First-principles data

PBEsol+DMFT run on Ta₅VPdAu in Pmm2, orthorhombic, SL with (m, n) = (1, 1) finished: largest long-lived d-shell local moment in the paramagnetic state = 0.967 μB, highest instantaneous on-site magnetic moment of the d electrons = 2.078 μB, quasiparticle mass renormalisation = 1.373
HISS run on MoNi₃Cu₂Pd₂ in Pm, monoclinic, SL with (m, n) = (2, 2) finished: calculated energy band gap = 0.00 eV
MACE-MPA-0+D3(BJ) (machine-learned potential) run on CsGdSe₂ in R3̄m, rhombohedral finished: ΔEf = -1.80 eV/atom
HSE run on Ti₆GeSb in C2/m, monoclinic, SL with (m, n) = (2, 2) finished: density of electronic states g(E) within roughly 0.4 eV on either side of the Fermi level = 0.643 states/eV per atom
r²SCAN run on BaSrZr2As4 in P-6m2, 1 + 1 superlattice finished: ΔEf = -1.35 eV/atom
r²SCAN run on CoIrAl2 in P4/mmm, 1 + 1 superlattice (remark: doubtful: the average over energy may be far from the value at the Fermi level itself, and can even change the other way) finished: density of electronic states g(E) within roughly 0.4 eV on either side of the Fermi level = 0.223 states/eV per atom
GGA-PBEsol run on Ta₂NbW₃ in R3̄m, rhombohedral finished: ΔEf = 0.07 eV/atom
HSE run on NaCuMnTeSe in P3m1, trigonal, SL with (m, n) = (3, 3) finished: highest spin moment of any atom = 4.483 μB
GGA-PBEsol run on LiNbRuPb in F4̄3m, cubic finished: average electron effective mass = 0.41 mₑ
RPA@r2SCAN run on Ti₂Cd in I4/mmm, tetragonal finished: ΔEf = -0.09 eV/atom
r2SCAN+D3(BJ) run on Zr2TiSnS2Se6 in Cm, 2 + 2 superlattice finished: V/N = 24.4 Å³ per atom
HSE run on Ta₂Zn₃Pt₃ in Pmc2₁, orthorhombic, SL with (m, n) = (2, 2) finished: ΔEf = -0.39 eV/atom
r²SCAN run on Hf3Au in P4/mmm finished: ΔEf = -0.31 eV/atom
PET-OMAD-S (machine-learned potential) run on RhLiZnGa in P1̄, triclinic, SL with (m, n) = (2, 2) finished: ΔEf = -0.43 eV/atom
rMS-RPBEl run on Ta2Zr2In2AlGa in P4mm, 2 + 2 superlattice (remark: doubtful: differences from other cells or methods may come from unequal k-meshes, smearings or other settings) finished: density of electronic states g(E) within roughly 0.4 eV on either side of the Fermi level = 0.451 states/eV per atom
GGA-PBEsol run on Ag₂CuNiIn₄ in P6̄m2, hexagonal, SL with (m, n) = (1, 1) finished: density of electronic states g(E) within roughly 0.4 eV on either side of the Fermi level = 0.413 states/eV per atom